- tetragonal YPtSi (space group #109): r2SCAN meta-GGA Y 4d contribution to N(EF) in states per eV per Y atom 0.64, Pt 5d contribution to N(EF) in states per eV per Pt atom 0.25, Si 3p contribution to N(EF) in states per eV per Si atom 0.47
- monoclinic Hf₂Ga₂Al (space group #12): r2SCAN meta-GGA Hf 5d contribution to N(EF) in states per eV per Hf atom 0.75, Ga 4s contribution to N(EF) in states per eV per Ga atom 0.012, Ga 4p contribution to N(EF) in states per eV per Ga atom 0.13, Al 3p contribution to N(EF) in states per eV per Al atom 0.12
- orthorhombic AcPd₂F₈ (space group #71): r2SCAN meta-GGA Pd 4d contribution to N(EF) in states per eV per Pd atom 0.61, Ac 6d contribution to N(EF) in states per eV per Ac atom 0.006, Ac 5f contribution to N(EF) in states per eV per Ac atom 0.007, F 2p contribution to N(EF) in states per eV per F atom 0.055
- tetragonal TiRhPtIn (space group #119): r2SCAN meta-GGA Ti 3d contribution to N(EF) in states per eV per Ti atom 0.41, Rh 4d contribution to N(EF) in states per eV per Rh atom 0.20, Pt 5d contribution to N(EF) in states per eV per Pt atom 0.12, In 5s contribution to N(EF) in states per eV per In atom 0.003, In 5p contribution to N(EF) in states per eV per In atom 0.12